Q: What does DFT-r2SCAN give for HfTiRuRh (P4mm)?
A: The N(E_F) including spin-orbit coupling is 0.67 per eV per atom and the atomisation energy per atom including spin-orbit effects is 6.33 eV atom⁻¹.